According to HSE06@PBE, yttrium hafnate pyrochlore (at 4 GPa) has a calculated bandgap energy of 4.88 eV.
At the LDA level, Ba3P [#193] shows a calculated bandgap energy of 0.00 eV.
According to GW (G₀W₀@PBE), beryllium fluoride [#225] has a calculated bandgap energy of 9.28 eV.
At the HSE06@PBE level, rock-salt AgCl [Fm-3m] (+0.75% uniaxial strain along [110]) shows a calculated bandgap energy of 2.32 eV. When unstrained AgCl (Fm-3m) is measured, the band gap is 3.2 eV (indirect).
According to GLLB-SC, ZnSe [P63mc] (on the lattice of ZnS) has a calculated bandgap energy of 2.94 eV. As measured, unstrained ZnSe (cubic, F-43m) has a band gap of 2.8 eV.
At the PBEsol level, Hf2PbBaO6 [#123] (-4.5% biaxial strain parallel to (001), zero out-of-plane strain) shows a calculated bandgap energy of 3.51 eV.
At the HSE06@PBE level, Al4Se3S [#156] shows a calculated bandgap energy of 1.88 eV.
According to r2SCAN, GaScN2 [#123] has a calculated bandgap energy of 0.00 eV.
According to LDA, MoW2NbSe8 [#44] (at 1.5 GPa) has a calculated bandgap energy of 0.00 eV.
At the PBEsol level, SnSi2Ge3 [#156] (+0.8% axial strain in the [1-100] direction) shows a calculated bandgap energy of 0.00 eV.
According to PBE, SnSi3C2Ge2 [#25] ((100) biaxial strain, ε = +1.2%) has a calculated bandgap energy of 0.00 eV.
At the PW91 level, TaZrN2 [#187] shows a calculated bandgap energy of 0.00 eV.
According to PBE0@PBE, Ga2PbO4 [#9] has a calculated bandgap energy of 5.48 eV.
At the HSE06 level, BiBa2ScO6 [#65] (keeping the ScPb2BiO6 lattice) shows a calculated bandgap energy of 0.53 eV.
According to PBEsol, AgPtRu2 [#156] has a calculated bandgap energy of 0.00 eV.
According to HSE06, AlGaMgSe4 [#82] has a calculated bandgap energy of 3.34 eV.
According to PBE, Na2ScBiSb [P4/nmm] (+2.4% biaxial strain in the (001) plane, other dimensions held) has a calculated bandgap energy of 0.00 eV.
According to r2SCAN, Y3Si2Br [#164] has a calculated bandgap energy of 0.00 eV.
At the HSE06@PBE level, AlIn3O6 [#146] shows a calculated bandgap energy of 3.33 eV.
At the PBE level, Na2KPS4 [#121] shows a calculated bandgap energy of 2.64 eV.
At the PBEsol level, Ge3Si3N8 [#174] ((0001) biaxial strain, ε = -3%) shows a calculated bandgap energy of 3.31 eV.
According to HSE06, TiPbO2Se [#123] (remark: doubtful: the step to a band edge, which was taken from another method's bands, may not hold here) has a calculated bandgap energy of 0.48 eV.
At the LDA level, ZnSiN2 [P3m1] (at 10 GPa) shows a calculated bandgap energy of 1.16 eV.
According to PBE, FeIrLi2O4 [#166] (at 6 GPa) has a calculated bandgap energy of 0.00 eV.